Simulation summary

- originally adsorbate-free β-Si<sub>3</sub>N<sub>4</sub>(10-10) following uptake of 6.0 H atoms nm⁻², reaction 1/2 H2(g) → H(surface), 1.32 nm² cell: RPBE//r²SCAN+rVV10 (remark: not checked against measurements; a rebuilt layer, which a real surface needn't reach) mean energy change of the reaction on going from zero to this coverage -1.46 eV, mean energy change of the reaction on going from 4.5 nm⁻² to this coverage -1.31 eV
- (001)-oriented anatase-phase TiO<sub>2</sub> with HBr adsorbed on its previously bare surface at an areal density of 5.5 nm⁻², 1.28 nm² cell: r²SCAN+rVV10 (remark: a rebuilt layer, which a real surface needn't reach; from a provisional projection; the starting surface has a lower form) arithmetic mean of the Br-Ti ICOHP over added Br atoms bonded to 1 Ti -3.37 eV, mean bromine–titanium bond order (ICOBI) for added bromine bound to 1 Ti 0.75
- W substituting for Ni at the Σ3 (112)[1-10] symmetric tilt grain boundary in CsCl-type NiAl, 1.24 solute atoms per nm²: r2SCAN (remark: not checked against measurements) segregation energy at the most favourable site relative to the corresponding bulk NiAl site, negative if bound -0.47 eV
- CTa (space group Fm-3m, cubic), gallium-on-tantalum substitution, rich limits set by the pure elements or spontaneous vacancies, ignoring other compounds: r2SCAN (remark: not checked against measurements) Ga impurity formation energy in the Ta-rich limit, referenced to bulk Ga 2.94 eV, Ga impurity formation energy in the C-rich limit, referenced to bulk Ga 2.31 eV
- reaction Rh(MeCp)(chd)* → Rh(MeCp)* + chd* on Rh(211) precovered with 1.7 (MeCp) per nm², 1.78 nm² cell, chd: 1,3-cyclohexadiene: RPBE//rev-vdW-DF2 (remark: the layer has a lower arrangement that the search missed; DFT didn't follow the whole path) apparent activation barrier, referenced to the gas-phase reactant 2.69 eV
- adsorbate-free Ir(111), band of the rock of CH3 bonded to N (the 2nd highest in wavenumber of 3 such; one mode per cell) at the reacting site after the step SiMe3* → SiMe2* + Me* (earlier: SiMe3(NMe2) dissociates at its bond to NMe2), 1.0 nm² cell: rev-vdW-DF2 (remark: not checked against measurements; the product may have lower forms) absolute IR intensity A per cell (E-field perpendicular to the surface) 0.0 km/mol
- reaction HfCp(NH)Cl* → HfCpNCl* + H* on Hf/N-terminated HfN(100): rev-vdW-DF2 (remark: this method puts whole depositions too far uphill) reaction energy with each species adsorbed separately 0.45 eV
- otherwise clean InP(110) surface, reaction SH* → S* + H* (decomposition of an adsorbed fragment; the group's H moves to a surface P atom that is three or more bonds from its site, and its S atom bonds to a surface In atom that is two bonds from its site) at two bonded surface atoms (In-SH and P-H), 1.47 nm² cell: r²SCAN+rVV10 H–P distance for the bond formed in the reaction, in the product 1.43 Å, S–In distance for the bond formed in the reaction, in the product 2.55 Å